First-principles data

Task: estimate the MACE-MPA-0 (machine-learned potential) result for NiCoCr₆Nb₂Ta₂ (P2/m, #10) (remark: without LO-TO splitting).
Answer: highest zone-center phonon frequency 258 cm-1

Task: estimate the PET-OMat-S (machine-learned potential) result for Pt₃RhSr₂Si₄ (P4̄m2, #115) (remark: without LO-TO splitting).
Answer: highest zone-center phonon frequency 327 cm-1

Q: What does PET-OMat-S (machine-learned potential) give for Mo₄NbTi₃ (P4/mmm, #123) (remark: without LO-TO splitting)?
A: The highest zone-center phonon frequency is 263 cm-1.

Q: What does HISS give for ZnSc₂LaN (P4/mmm, #123) (remark: without LO-TO splitting)?
A: The highest zone-center phonon frequency is 425 cm-1.

Q: What does PET-OMAD-S (machine-learned potential) give for WNb₂TaC₄ (R3m, #160) (remark: without LO-TO splitting)?
A: The highest zone-center phonon frequency is 696 cm-1.

Q: What does MACE-MPA-0 (machine-learned potential) give for Mn₅Ge (R32, #155) (remark: not the ground state; without LO-TO splitting)?
A: The highest zone-center phonon frequency is 234 cm-1.

Q: What does SevenNet-l3i5 (machine-learned potential) give for Ag₃CdLaSi₂ (Amm2, #38) (remark: without LO-TO splitting)?
A: The highest zone-center phonon frequency is 391 cm-1.

Task: estimate the DFT-r2SCAN result for AlCoPt (P6₃/mmc, #194) (remark: doubtful; without LO-TO splitting).
Answer: highest zone-center phonon frequency 366 cm-1

Task: estimate the DFT-r2SCAN result for VPO5 (P42/mbc) (+2% uniaxial strain along [001], other dimensions held) (remark: without LO-TO splitting).
Answer: highest zone-center phonon frequency 1205 cm-1

Q: What does PET-MAD-S 1.6 (machine-learned potential) give for PbGa₄Zn₃Sr₂ (P4̄m2, #115) (remark: without LO-TO splitting)?
A: The highest zone-center phonon frequency is 204 cm-1.

Task: estimate the MACE-MPA-0 (machine-learned potential) result for NiVY₂O₆ (R3̄, #148) (remark: without LO-TO splitting).
Answer: highest zone-center phonon frequency 697 cm-1

Q: What does PET-OMAD-S (machine-learned potential) give for BiCs₆SbS₆ (R3m, #160) (remark: without LO-TO splitting)?
A: The highest zone-center phonon frequency is 329 cm-1.